Relaxed structures from a DFT study of As on Ga's site at the Ga core of the perfect 60° dislocation in GaP (F-43m)

They can include metastable forms and reference structures, such as a clean host or a free molecule. Learned potentials proposed many of the starting structures, and made any amorphous part.

The defect in the dipole's cell (AsGa287P288, charge -1, net moment 1 μB), relaxed in r2SCAN:
576
Lattice="18.2202 -18.9769 -0.8794 21.7806 18.9769 0.4988 0 0 15.4207" pbc="T T T"
P 23.819 -0.412 -0.199
P 22.119 -3.562 0.007
Ga 17.617 -2.767 -0.011
Ga 24.335 -2.747 0.008
P 20.065 -6.72 0.145
Ga 22.283 -5.927 0.126
P 15.468 -3.608 0.069
P 19.854 -16.205 0.181
Ga 15.498 -15.421 0.233
Ga 22.142 -15.407 0.185
P 22.298 -13.033 0.214
Ga 24.571 -12.27 0.234
Ga 17.86 -12.25 0.239
P 17.902 -9.888 0.242
P 24.622 -9.871 0.213
Ga 20.118 -9.086 0.202
P 26.882 -6.634 0.189
Ga 15.631 -5.957 0.201
P 29.179 -3.273 0.164
P 15.645 -13.062 0.296
Ga 26.877 -9.06 0.253
Ga 29.137 -5.738 0.252
P 10.662 -0.662 0.264
Ga 13.517 -9.129 0.355
P 13.466 -6.799 0.358
Ga 11.185 -2.932 0.382
Ga 31.648 -2.639 0.427
P 11.32 -9.908 0.479
Ga 9.105 -6.136 0.586
P 38.903 -0.418 0.608
P 32.317 -0.33 0.569
Ga 34.604 0.409 0.61
P 6.882 -6.788 0.694
P 9.096 -3.846 0.704
Ga 4.986 -2.746 0.839
P 35.059 2.75 0.787
Ga 30.898 3.801 0.939
Ga 33.105 6.754 0.915
P 5.529 -0.427 1.03
Ga 7.875 0.3 1.042
Ga 1.181 0.426 0.996
P 30.874 6.098 1.021
P 8.49 2.635 1.106
Ga 28.664 9.873 1.131
As 29.12 0.831 1.156
Ga 10.911 3.323 1.233
P 10.879 5.78 1.213
P 13.131 9.09 1.232
P 26.456 9.133 1.247
P 28.702 3.081 1.266
P 24.33 5.95 1.339
Ga 13.124 6.664 1.286
Ga 26.491 6.807 1.259
P 19.872 9.079 1.335
Ga 15.388 9.878 1.3
Ga 22.088 9.886 1.317
P 22.147 12.248 1.334
P 15.452 12.269 1.292
Ga 17.724 13.036 1.34
Ga 24.36 13.074 1.299
P 15.619 2.729 1.42
Ga 24.472 3.598 1.412
P 17.691 5.914 1.368
Ga 19.909 6.712 1.372
P 17.923 15.404 1.387
P 24.537 15.429 1.369
Ga 20.208 16.216 1.405
P 13.862 -0.512 1.5
P 22.318 2.755 1.488
Ga 17.835 3.543 1.455
Ga 16.01 0.369 1.6
P 20.529 -0.418 1.7
P 27.181 -0.253 1.75
Ga 22.7 0.408 1.703
P 18.757 -3.571 1.938
Ga 20.946 -2.766 1.907
P 25.592 -3.465 1.98
Ga 14.345 -2.812 1.977
Ga 27.858 -2.6 2.023
P 16.54 -16.231 2.147
Ga 18.785 -15.402 2.117
Ga 21.193 -12.238 2.142
P 21.245 -9.865 2.131
Ga 23.487 -9.073 2.13
P 16.742 -6.745 2.129
P 23.458 -6.687 2.069
Ga 18.932 -5.932 2.064
Ga 25.698 -5.862 2.093
P 18.951 -13.038 2.159
Ga 14.58 -12.253 2.236
P 27.996 -9.909 2.199
Ga 16.801 -9.098 2.175
P 30.266 -6.609 2.208
P 14.605 -9.911 2.268
Ga 12.368 -6.037 2.302
Ga 32.559 -5.886 2.334
P 12.255 -3.717 2.289
Ga 10.221 -9.168 2.432
P 32.72 -3.503 2.371
Ga 35.068 -2.757 2.44
P 10.199 -6.862 2.487
P 35.599 -0.424 2.537
Ga 37.879 0.401 2.548
Ga 31.342 0.704 2.461
Ga 5.844 -5.967 2.644
P 5.934 -3.629 2.741
Ga 8.146 -2.97 2.672
Ga 34.068 3.618 2.73
P 34.154 5.952 2.823
P 2.218 -0.395 2.916
P 31.844 2.952 2.855
P 8.767 -0.704 2.994
Ga 4.507 0.415 2.953
P 5.013 2.755 2.99
Ga 7.364 3.479 3.027
P 7.465 5.878 3.048
Ga 29.789 6.82 2.991
P 29.768 9.132 3.035
Ga 9.749 6.634 3.12
Ga 12.007 9.933 3.139
P 12.171 2.613 3.2
P 14.301 5.89 3.237
P 27.601 6.049 3.169
P 16.518 9.079 3.237
P 23.181 9.094 3.239
Ga 25.37 9.926 3.177
P 25.41 12.264 3.212
Ga 12.621 0.242 3.318
Ga 14.407 3.498 3.307
Ga 27.66 3.723 3.279
P 21.031 5.923 3.306
Ga 16.541 6.697 3.281
Ga 23.223 6.737 3.267
Ga 18.759 9.867 3.261
P 18.826 12.238 3.266
Ga 21.066 13.043 3.269
P 21.267 15.406 3.322
Ga 23.513 16.244 3.311
P 18.999 2.75 3.407
P 25.557 2.817 3.369
Ga 21.188 3.562 3.396
P 17.187 -0.427 3.575
Ga 19.361 0.394 3.582
P 23.894 -0.392 3.658
Ga 26.044 0.514 3.677
Ga 17.616 -2.768 3.843
P 15.467 -3.609 3.924
P 22.128 -3.553 3.861
Ga 24.346 -2.737 3.875
P 19.857 -16.205 4.036
Ga 22.144 -15.407 4.039
P 20.068 -6.717 3.999
P 26.879 -6.637 4.045
Ga 22.287 -5.922 3.981
P 29.163 -3.283 4.027
Ga 15.488 -15.423 4.083
P 15.642 -13.062 4.149
P 22.299 -13.034 4.069
Ga 24.571 -12.271 4.088
Ga 17.858 -12.25 4.093
P 17.903 -9.887 4.097
P 24.621 -9.873 4.068
Ga 20.119 -9.084 4.056
Ga 26.875 -9.061 4.107
Ga 15.631 -5.957 4.056
Ga 29.132 -5.743 4.104
P 10.663 -0.661 4.12
Ga 13.517 -9.129 4.211
P 13.466 -6.799 4.213
Ga 11.186 -2.93 4.238
P 11.321 -9.91 4.336
Ga 31.611 -2.637 4.28
Ga 9.106 -6.134 4.441
P 32.188 -0.308 4.4
Ga 34.537 0.419 4.445
P 6.883 -6.784 4.548
P 38.92 -0.422 4.459
P 9.097 -3.845 4.559
P 35.04 2.752 4.641
Ga 4.986 -2.747 4.694
Ga 1.191 0.425 4.849
Ga 33.104 6.75 4.779
P 5.527 -0.427 4.883
Ga 7.874 0.3 4.896
Ga 30.86 3.777 4.857
P 30.881 6.082 4.889
P 8.49 2.634 4.96
Ga 28.663 9.878 4.984
Ga 10.911 3.322 5.088
P 10.879 5.78 5.069
Ga 13.124 6.664 5.141
Ga 26.483 6.828 5.088
P 13.131 9.09 5.088
P 26.452 9.149 5.087
P 15.455 12.266 5.147
P 28.744 2.934 5.167
P 17.692 5.914 5.224
P 24.328 5.953 5.193
Ga 19.91 6.712 5.229
P 19.873 9.079 5.191
Ga 15.389 9.876 5.155
Ga 22.089 9.886 5.172
P 22.147 12.248 5.189
Ga 17.726 13.033 5.194
Ga 24.362 13.071 5.156
P 17.929 15.399 5.24
P 24.537 15.427 5.225
P 15.621 2.729 5.275
P 22.306 2.756 5.341
Ga 17.837 3.543 5.31
Ga 24.459 3.6 5.292
Ga 20.213 16.213 5.258
P 13.863 -0.511 5.356
P 20.524 -0.419 5.54
Ga 16.012 0.37 5.457
Ga 22.695 0.407 5.534
P 27.188 -0.327 5.634
P 18.757 -3.571 5.792
P 25.574 -3.505 5.841
Ga 14.346 -2.811 5.833
Ga 20.945 -2.766 5.76
P 23.446 -6.703 5.925
Ga 18.933 -5.93 5.919
Ga 27.83 -2.633 5.894
P 16.535 -16.231 5.996
Ga 18.781 -15.404 5.969
P 18.948 -13.04 6.013
Ga 21.189 -12.242 5.996
P 21.24 -9.871 5.986
Ga 16.804 -9.094 6.03
Ga 23.481 -9.083 5.985
P 16.743 -6.742 5.984
Ga 25.682 -5.884 5.952
Ga 14.591 -12.245 6.094
P 14.61 -9.904 6.124
P 27.996 -9.907 6.053
P 30.265 -6.604 6.062
P 12.257 -3.715 6.144
Ga 12.37 -6.034 6.157
Ga 32.559 -5.881 6.183
P 32.725 -3.497 6.209
Ga 10.223 -9.162 6.286
P 10.201 -6.856 6.342
Ga 35.071 -2.751 6.286
Ga 29.064 0.836 6.256
P 35.593 -0.418 6.354
Ga 37.875 0.402 6.38
Ga 31.451 0.653 6.445
Ga 5.844 -5.968 6.5
Ga 8.146 -2.971 6.527
P 5.934 -3.63 6.597
Ga 34.091 3.634 6.604
P 31.899 2.946 6.732
P 34.17 5.965 6.683
P 8.765 -0.704 6.85
P 2.222 -0.395 6.772
Ga 4.51 0.415 6.808
P 5.014 2.756 6.844
Ga 29.787 6.834 6.839
Ga 7.365 3.48 6.882
P 7.465 5.879 6.903
P 29.77 9.145 6.888
Ga 27.641 3.822 7.031
P 27.578 6.123 7.007
Ga 9.749 6.635 6.975
Ga 12.007 9.937 6.995
Ga 25.375 9.916 7.037
P 12.171 2.613 7.055
P 14.3 5.889 7.092
Ga 16.541 6.696 7.136
Ga 23.227 6.74 7.123
P 16.519 9.078 7.093
P 23.182 9.095 7.096
Ga 18.759 9.867 7.116
P 18.827 12.237 7.121
P 25.411 12.257 7.069
Ga 21.067 13.043 7.124
Ga 12.619 0.242 7.173
P 25.577 2.793 7.207
Ga 14.407 3.498 7.162
P 21.035 5.923 7.163
P 21.268 15.406 7.178
Ga 23.514 16.244 7.165
P 18.999 2.75 7.265
Ga 21.188 3.559 7.255
P 17.196 -0.424 7.43
Ga 19.373 0.395 7.436
P 23.808 -0.415 7.508
Ga 25.949 0.438 7.487
P 22.116 -3.565 7.717
Ga 17.618 -2.766 7.699
Ga 24.331 -2.751 7.726
Ga 22.28 -5.93 7.837
P 15.469 -3.606 7.779
P 19.854 -16.205 7.889
Ga 15.501 -15.42 7.944
Ga 22.142 -15.408 7.893
P 22.298 -13.035 7.923
Ga 24.571 -12.271 7.944
Ga 17.861 -12.249 7.95
P 24.621 -9.874 7.923
Ga 20.117 -9.087 7.912
P 20.063 -6.722 7.855
P 26.882 -6.638 7.901
Ga 15.633 -5.953 7.911
P 29.179 -3.273 7.882
P 15.648 -13.061 8.006
P 17.902 -9.888 7.952
Ga 26.876 -9.061 7.963
Ga 29.136 -5.732 7.962
P 10.662 -0.661 7.975
Ga 13.522 -9.122 8.067
P 13.469 -6.794 8.069
Ga 11.186 -2.93 8.093
Ga 31.664 -2.626 8.137
P 11.326 -9.898 8.191
Ga 9.105 -6.134 8.297
P 38.911 -0.418 8.305
P 32.382 -0.34 8.311
Ga 34.638 0.405 8.32
P 6.883 -6.785 8.405
P 9.096 -3.845 8.415
Ga 4.986 -2.746 8.549
P 35.069 2.751 8.503
Ga 33.11 6.766 8.632
P 5.527 -0.427 8.74
Ga 1.185 0.425 8.699
Ga 30.876 3.812 8.692
P 30.887 6.111 8.739
Ga 7.874 0.3 8.752
P 8.49 2.635 8.816
Ga 28.664 9.877 8.842
P 28.698 3.099 8.949
Ga 10.911 3.323 8.944
P 10.879 5.78 8.924
P 13.131 9.09 8.943
P 24.331 5.948 9.048
Ga 13.124 6.665 8.996
Ga 26.488 6.817 8.966
P 19.872 9.08 9.046
P 26.454 9.142 8.956
Ga 15.389 9.878 9.008
Ga 22.089 9.887 9.028
P 22.147 12.249 9.045
P 15.453 12.268 8.999
Ga 17.724 13.036 9.047
Ga 24.361 13.072 9.01
Ga 29.117 0.821 9.064
P 15.62 2.729 9.131
Ga 24.475 3.593 9.119
P 17.692 5.914 9.079
Ga 19.91 6.712 9.082
P 17.926 15.404 9.091
P 24.537 15.428 9.08
Ga 20.211 16.217 9.111
P 13.863 -0.511 9.21
P 22.316 2.754 9.198
Ga 17.836 3.543 9.166
Ga 16.012 0.37 9.31
P 20.523 -0.419 9.41
P 27.15 -0.312 9.442
Ga 22.694 0.405 9.41
P 18.756 -3.572 9.648
Ga 20.943 -2.767 9.616
P 25.574 -3.502 9.691
Ga 14.346 -2.811 9.688
Ga 27.825 -2.607 9.728
Ga 18.789 -15.403 9.827
P 21.241 -9.87 9.841
Ga 23.482 -9.083 9.841
P 16.742 -6.744 9.839
P 23.447 -6.703 9.779
Ga 18.932 -5.932 9.775
Ga 25.683 -5.881 9.804
P 16.549 -16.23 9.856
P 18.952 -13.039 9.869
Ga 14.584 -12.25 9.947
Ga 21.192 -12.242 9.852
P 27.996 -9.909 9.909
Ga 16.802 -9.097 9.885
P 30.266 -6.607 9.917
P 14.608 -9.908 9.979
Ga 12.37 -6.034 10.013
Ga 32.561 -5.889 10.041
P 12.256 -3.715 9.999
Ga 10.222 -9.163 10.142
P 32.732 -3.512 10.075
Ga 35.078 -2.757 10.147
P 10.2 -6.857 10.198
P 35.647 -0.431 10.236
Ga 31.277 0.646 10.177
Ga 37.905 0.4 10.253
Ga 5.843 -5.966 10.355
Ga 8.146 -2.97 10.382
Ga 34.062 3.619 10.445
P 5.933 -3.628 10.452
P 34.163 5.954 10.533
P 2.214 -0.394 10.627
P 31.868 2.915 10.563
P 8.766 -0.703 10.705
Ga 4.505 0.415 10.663
P 5.011 2.755 10.699
Ga 7.363 3.479 10.737
Ga 29.789 6.829 10.697
P 29.769 9.14 10.747
P 7.464 5.878 10.758
Ga 9.749 6.634 10.83
Ga 12.007 9.936 10.85
P 12.171 2.614 10.91
Ga 27.657 3.756 10.925
P 14.301 5.891 10.948
P 27.593 6.078 10.882
P 16.518 9.08 10.948
Ga 25.371 9.925 10.891
P 25.41 12.264 10.925
Ga 12.621 0.242 11.028
Ga 14.407 3.498 11.017
P 21.033 5.923 11.017
Ga 16.541 6.698 10.991
Ga 23.226 6.736 10.975
P 23.181 9.094 10.95
Ga 18.759 9.869 10.971
P 18.825 12.24 10.976
Ga 21.066 13.045 10.979
P 21.266 15.409 11.032
Ga 23.512 16.244 11.021
P 19 2.75 11.119
P 25.568 2.808 11.066
Ga 21.189 3.561 11.104
P 17.187 -0.426 11.286
Ga 19.36 0.394 11.293
Ga 26.027 0.487 11.333
P 23.873 -0.398 11.372
P 15.467 -3.608 11.634
P 22.122 -3.558 11.571
Ga 17.616 -2.768 11.554
Ga 24.339 -2.743 11.576
P 19.858 -16.205 11.748
P 20.065 -6.719 11.71
Ga 22.283 -5.926 11.691
P 29.169 -3.276 11.727
Ga 15.495 -15.422 11.793
Ga 22.144 -15.408 11.751
P 22.299 -13.035 11.78
Ga 24.572 -12.271 11.799
Ga 17.86 -12.25 11.804
P 17.903 -9.888 11.808
P 24.622 -9.874 11.778
Ga 20.118 -9.086 11.767
Ga 26.876 -9.061 11.817
P 26.88 -6.639 11.754
Ga 15.631 -5.956 11.767
Ga 29.133 -5.733 11.812
P 10.663 -0.66 11.83
P 15.646 -13.062 11.86
Ga 13.518 -9.128 11.921
P 13.466 -6.798 11.924
Ga 11.186 -2.929 11.949
P 11.322 -9.908 12.045
Ga 31.641 -2.629 11.983
P 32.301 -0.324 12.06
Ga 34.589 0.411 12.139
Ga 9.105 -6.133 12.152
P 38.922 -0.421 12.179
P 6.882 -6.782 12.259
P 9.097 -3.844 12.27
P 35.057 2.751 12.346
Ga 4.984 -2.746 12.405
Ga 30.876 3.773 12.529
Ga 33.105 6.752 12.482
P 5.524 -0.427 12.595
Ga 7.872 0.3 12.607
Ga 1.191 0.425 12.564
P 30.884 6.08 12.592
P 8.489 2.634 12.671
Ga 28.662 9.881 12.694
P 28.733 2.972 12.838
Ga 10.91 3.323 12.799
P 10.878 5.78 12.779
Ga 26.483 6.827 12.805
P 13.13 9.091 12.798
P 26.452 9.149 12.806
P 17.692 5.915 12.935
P 24.329 5.951 12.903
Ga 13.123 6.665 12.852
Ga 19.91 6.713 12.938
P 19.872 9.08 12.902
Ga 15.389 9.877 12.866
Ga 22.089 9.887 12.883
P 22.146 12.249 12.9
P 15.454 12.266 12.859
Ga 17.725 13.034 12.906
Ga 24.361 13.071 12.868
P 24.536 15.428 12.936
P 15.621 2.729 12.986
Ga 17.837 3.544 13.021
Ga 24.464 3.597 12.98
P 17.929 15.4 12.954
Ga 20.213 16.215 12.97
P 13.863 -0.511 13.067
P 22.31 2.756 13.051
Ga 16.011 0.37 13.168
Ga 22.691 0.407 13.243
P 20.521 -0.42 13.256
P 27.171 -0.336 13.331
P 18.756 -3.572 13.503
P 25.573 -3.508 13.546
Ga 14.346 -2.812 13.543
Ga 20.944 -2.767 13.47
P 23.446 -6.704 13.634
Ga 18.933 -5.931 13.63
Ga 27.83 -2.637 13.588
P 16.537 -16.231 13.71
Ga 18.783 -15.405 13.681
P 18.949 -13.04 13.725
Ga 21.19 -12.243 13.707
P 21.24 -9.871 13.697
Ga 16.803 -9.096 13.74
Ga 23.481 -9.084 13.695
P 16.743 -6.743 13.695
Ga 25.682 -5.886 13.657
Ga 29.127 0.796 13.665
Ga 14.589 -12.247 13.802
P 14.609 -9.906 13.834
P 27.996 -9.906 13.765
P 30.265 -6.602 13.771
Ga 12.37 -6.036 13.867
Ga 32.559 -5.881 13.896
P 12.256 -3.716 13.854
P 32.726 -3.497 13.925
Ga 10.222 -9.164 13.994
Ga 35.071 -2.752 14
Ga 31.463 0.618 14.033
P 10.2 -6.858 14.053
P 35.592 -0.418 14.08
Ga 37.873 0.401 14.103
Ga 5.843 -5.968 14.212
Ga 8.145 -2.971 14.238
P 5.933 -3.63 14.308
Ga 34.089 3.629 14.299
P 31.899 2.918 14.41
P 34.168 5.96 14.388
P 2.219 -0.394 14.488
Ga 4.508 0.415 14.522
Ga 29.787 6.832 14.536
P 8.765 -0.704 14.56
P 5.013 2.756 14.556
Ga 7.365 3.48 14.593
P 7.465 5.879 14.614
P 29.769 9.142 14.597
Ga 27.646 3.799 14.728
P 27.584 6.104 14.726
Ga 9.75 6.636 14.686
Ga 12.007 9.938 14.705
P 12.17 2.613 14.765
P 14.3 5.89 14.802
Ga 16.54 6.697 14.847
Ga 23.227 6.738 14.831
P 16.518 9.079 14.804
P 23.181 9.094 14.806
Ga 18.758 9.868 14.827
Ga 25.375 9.915 14.751
P 18.826 12.238 14.833
P 25.411 12.257 14.782
Ga 21.066 13.044 14.835
Ga 12.619 0.241 14.884
P 25.573 2.803 14.915
Ga 14.406 3.498 14.872
P 21.035 5.922 14.874
P 21.266 15.407 14.891
Ga 23.512 16.245 14.877
P 19.001 2.75 14.975
Ga 21.19 3.56 14.963
P 17.195 -0.425 15.143
Ga 19.372 0.395 15.149
Ga 25.951 0.461 15.179
